Calculated properties

Formula  System  Method  Remark  Initial-state O 1s core-level binding energy shift relative to the O average in the defect-free film [eV]  Initial-state O 1s core-level shift (CLS) from the same atom's binding energy in the pristine structure [eV]
amorphous In-Ga-Zn oxide (In:Ga:Zn = 1:2:1)  O atom (bonded to 3 Ga; 2.21 Å from the defect) at interstitial H (charge -1; as a hydroxyl; nearest metals In at 2.7 Å, In at 2.9 Å, Ga at 3.1 Å, Ga at 3.2 Å and In at 3.2 Å)  DFT (r2SCAN)  not checked against measurements; a learned potential made the glass; metals trap two of the electrons, and in HSE06 such forms are almost never as stable as charge +1; includes a lasting rearrangement of the glass; without the cell's charged background, about 0.2 eV higher per unit of positive charge; with the core hole its sign may differ  0.42  -0.41
a-In–Ga–Zn–O with cation ratio In:Ga:Zn = 5:1:6  O atom (bonded to 1 Ga and 2 Zn; 3.01 Å from the defect) at interstitial H (charge -1; as a hydroxyl; nearest metals Zn at 2.6 Å, In at 2.7 Å, Ga at 2.8 Å, In at 2.9 Å and In at 2.9 Å)  DFT (r2SCAN)  not checked against measurements; a learned potential made the glass; it may ionize in a larger cell; metals trap two of the electrons, and in HSE06 such forms are almost never as stable as charge +1; without the cell's charged background, about 0.2 eV higher per unit of positive charge; with the core hole its sign may differ  -0.22  -0.08
amorphous Ga-Zn oxide (Ga:Zn = 2:1)  O atom (neighbours Ga at 1.81 Å (which has 4 O), Zn at 1.93 Å (4 O), Ga at 1.93 Å (5 O); 3.43 Å from the defect) at an O vacancy (charge +2; the missing O was bonded to 2 Ga and 1 Zn; nearest metals Ga at 1.9 Å, Ga at 2.0 Å, Zn at 2.0 Å, Zn at 3.2 Å and Ga at 3.3 Å)  DFT (r2SCAN)  not checked against measurements; a learned potential made the glass; includes a lasting rearrangement of the glass; without the cell's charged background, about 0.2 eV higher per unit of positive charge; with the core hole its sign may differ  -0.47  -0.59
a-In–Ga–Zn–O with cation ratio In:Ga:Zn = 3:1:1  O atom (bonded to 3 In and 1 Zn; 3.87 Å from the defect) at an O vacancy (charge 0; the missing O was bonded to 4 In; nearest metals In at 1.9 Å, In at 2.3 Å, In at 2.6 Å, In at 2.6 Å and In at 2.8 Å)  DFT (r2SCAN)  not checked against measurements; a learned potential made the glass; it may ionize in a larger cell; with the core hole its sign may differ  0.22  0.13
a-In–Ga–Zn–O with cation ratio In:Ga:Zn = 1:3:6  O atom (bonded to 1 In, 1 Ga and 2 Zn; 3.97 Å from the defect) at interstitial H (charge -1; as H on metal; nearest metals Zn at 1.6 Å, Zn at 1.8 Å, Zn at 2.6 Å, Ga at 2.9 Å and Ga at 3.4 Å)  DFT (r2SCAN)  not checked against measurements; a learned potential made the glass; usually not the lowest form at this charge; includes a lasting rearrangement of the glass; without the cell's charged background, about 0.2 eV higher per unit of positive charge; with the core hole its sign may differ  0.36  -0.05
amorphous In-Ga oxide (In:Ga = 2:1)  O atom (bonded to 3 In; 3.08 Å from the defect) at interstitial H (charge -1; as H on metal; nearest metals Ga at 1.7 Å, In at 1.9 Å, Ga at 3.0 Å, In at 3.2 Å and In at 3.4 Å)  DFT (r2SCAN)  not checked against measurements; a learned potential made the glass; the structure isn't a minimum in HSE06; usually not the lowest form at this charge; without the cell's charged background, about 0.2 eV higher per unit of positive charge; with the core hole its sign may differ  -0.27  -0.03
amorphous InGaO_x (In/Ga = 1/2)  O atom (bonded to 2 In and 2 Ga; to 2 In and 1 Ga without the defect; 3.77 Å from the defect) at an O vacancy (charge +2; the missing O was bonded to 3 In and 1 Ga; nearest metals In at 2.3 Å, In at 2.3 Å, Ga at 2.5 Å, In at 2.9 Å and Ga at 3.6 Å)  DFT (r2SCAN)  not checked against measurements; a learned potential made the glass; includes a lasting rearrangement of the glass; without the cell's charged background, about 0.2 eV higher per unit of positive charge; with the core hole its sign may differ  -0.23  0.49
amorphous In-Zn oxide (In:Zn = 1:3)  O atom (bonded to 4 Zn; 2.95 Å from the defect) at interstitial H (charge -1; as a hydroxyl; nearest metals Zn at 2.5 Å, Zn at 2.6 Å, Zn at 2.7 Å, Zn at 2.7 Å and Zn at 2.8 Å)  DFT (r2SCAN)  not checked against measurements; a learned potential made the glass; it may ionize in a larger cell; metals trap two of the electrons, and in HSE06 such forms are almost never as stable as charge +1; includes a lasting rearrangement of the glass; without the cell's charged background, about 0.2 eV higher per unit of positive charge; with the core hole its sign may differ  0.28  -0.21
amorphous Ga-Zn oxide (Ga:Zn = 1:1)  O atom (bonded to 1 Ga and 2 Zn; 2.95 Å from the defect) at an O vacancy (charge 0; the missing O was bonded to 1 Ga and 2 Zn; nearest metals Ga at 1.5 Å, Zn at 1.6 Å, Zn at 1.7 Å, Zn at 3.5 Å and Zn at 3.6 Å)  DFT (r2SCAN)  not checked against measurements; a learned potential made the glass; with the core hole its sign may differ  -0.31  0.06
amorphous InGaO_x (In/Ga = 1/5)  O atom (bonded to 2 In and 2 Ga; 3.36 Å from the defect) at interstitial H (charge -1; as H on metal; nearest metals Ga at 1.5 Å, In at 2.3 Å, Ga at 2.3 Å, Ga at 3.5 Å and Ga at 3.5 Å)  DFT (r2SCAN)  not checked against measurements; a learned potential made the glass; usually not the lowest form at this charge; includes a lasting rearrangement of the glass; without the cell's charged background, about 0.2 eV higher per unit of positive charge; with the core hole its sign may differ  0.37  -0.26
amorphous InZnO_x (In/Zn = 1/5)  O atom (bonded to 4 Zn; 3.87 Å from the defect) at interstitial H (charge -1; as a hydroxyl; nearest metals Zn at 2.3 Å, Zn at 2.3 Å, Zn at 2.5 Å, Zn at 2.5 Å and In at 2.6 Å)  DFT (r2SCAN)  not checked against measurements; a learned potential made the glass; it may ionize in a larger cell; metals trap two of the electrons, and in HSE06 such forms are almost never as stable as charge +1; without the cell's charged background, about 0.2 eV higher per unit of positive charge; with the core hole its sign may differ  -0.04  -0.23
a-In–Ga–Zn–O with cation ratio In:Ga:Zn = 4:2:3  O atom (bonded to 1 In, 2 Ga and 1 Zn; 2.70 Å from the defect) at an O vacancy with one H 2.2 Å away (charge -1; as H on metal; the missing O was bonded to 1 In, 1 Ga and 2 Zn; the metals nearest to the vacant site are Zn at 1.4 Å, Ga at 1.5 Å, Zn at 2.0 Å, In at 2.4 Å and Zn at 3.4 Å)  DFT (r2SCAN)  not checked against measurements; a learned potential made the glass; it may ionize in a larger cell; metals trap two of the electrons, and in HSE06 such forms are almost never as stable as charge +1; without the cell's charged background, about 0.2 eV higher per unit of positive charge; with the core hole its sign may differ  -0.21  -0.22